According to r2SCAN, tetragonal GaN in P42/mnm, No. 136 (at 12 GPa) has a change in volume of -5.708 %. According to r2SCAN, rhombohedral YWN3 in R3c, No. 161 (at 10 GPa) has a change in volume of -4.807 %. According to HSE06, rhombohedral Te in R-3, No. 148 (at 1 GPa) has a change in volume of -10.22 %. According to r2SCAN, tetragonal TiS2 in P42/mnm, No. 136 (at 2 GPa) has a change in volume of -2.096 %. According to r2SCAN, tetragonal B2PAs in P-4m2, No. 115 (at 12 GPa) has a change in volume of -6.561 %. At the r2SCAN level, rhombohedral Ti2CoAl3 in R-3m, No. 166 (at 2 GPa) shows a change in volume of -1.357 %. According to r2SCAN, trigonal Y2ZrN3 in P-3m1, No. 164 (at 12 GPa) has a change in volume of -5.237 %. According to r²SCAN+D3(BJ), rhombohedral WSSe in R3m, No. 160 (at 2 GPa) has a change in volume of -3.727 %. At the r2SCAN level, tetragonal ZrVAg in P4/nmm, No. 129 (at 5 GPa) shows a change in volume of -3.856 %. According to HSE06+D3, monoclinic ClF in P21/c, No. 14 (at 1.5 GPa) (remark: doubtful: two programs disagree under rVV10) has a change in volume of -14.02 %. According to r2SCAN, rhombohedral In2Al3As3P2 in R3m, No. 160 (at 4.5 GPa) has a change in volume of -5.352 %. At the r2SCAN level, rhombohedral KBiSe2 in R3m, No. 160 (at 4.5 GPa) shows a change in volume of -9.545 %. At the r2SCAN level, rhombohedral In3Al2AsSb4 in R3m, No. 160 (at 3 GPa) shows a change in volume of -5.165 %. According to r²SCAN+D3(BJ), rhombohedral AlSiS in R-3m, No. 166 (at 4 GPa) has a change in volume of -6.870 %. According to r2SCAN, tetragonal LiZn2ScSe4 in I-42m, No. 121 (at 1.5 GPa) has a change in volume of -2.872 %. At the HSE06 level, trigonal SnGe5Se5Te in P3m1, No. 156 (at 1 GPa) shows a change in volume of -2.788 %. At the r2SCAN level, rhombohedral InBNP in R3m, No. 160 (at 5 GPa) shows a change in volume of -3.354 %. According to r²SCAN+rVV10, rhombohedral GeBi2Se4 in R-3m, No. 166 (at 0.5 GPa) has a change in volume of -1.280 %. According to r2SCAN, rhombohedral SnGe4 in R3m, No. 160 (at 6 GPa) has a change in volume of -7.707 %.